Computed values

Crystal & System & Method & Remark & Average initial-state O 1s core-level binding energy shift relative to the same atoms in the defect-free structure [eV] \\
\hline
low-density amorphous structure of InGaZnO₄ at 5.53 grams per cubic centimetre & 10 O atoms (those within 4 Å of the defect) at interstitial H (charge -1; as H on metal; nearest metals Zn at 1.6 Å, Zn at 1.7 Å, In at 2.3 Å, Ga at 3.3 Å and Zn at 3.5 Å) & r²SCAN & not checked against measurements; a learned potential made the glass; usually not the lowest form at this charge; without the cell's charged background, about 0.2 eV higher per unit of positive charge & -0.25 \\